Computed values

At the PBE0@PBE level, a nanosheet of Nb4SiSe4 (remark: doubtful: the step to a band edge, which was taken from another method's bands, may not hold here) shows a calculated band gap of 0.8 eV.

According to r2SCAN+SOC, Ga2Ge2Te5 (P-3m1) has a calculated band gap of 0.0 eV.

According to HSE06@PBE, a sheet of CaSnO2 (-0.8% biaxial strain in its plane) has a calculated band gap of 2.6 eV.

At the DFT-r2SCAN level, AgHgH3 (Pm-3m) (on the lattice of NaHgH3) shows a calculated band gap of 0.0 eV.

According to HSE06@PBE, Sn2OS (P-4m2) has a calculated band gap of 0.6 eV.

According to DFT-PBEsol, a sheet of Bi2Sb2SeTe5 has a calculated band gap of 0.6 eV.

At the DFT (LDA) level, Ga3PAs2 (Pmm2) shows a calculated band gap of 0.7 eV.

According to DFT-PBE, TiPBr (P3m1) (-0.5% biaxial strain in the (0001) plane) has a calculated band gap of 1.1 eV.